Compound	Space group	System	Method	Distance from Y to N (the 4 nearest N) [Å]	Stretching force constant between Y and N (the 4 nearest N) [eV/Å²]
BN	F-43m	Y on B's site, neutral	DFT (r2SCAN)	1.98	25.8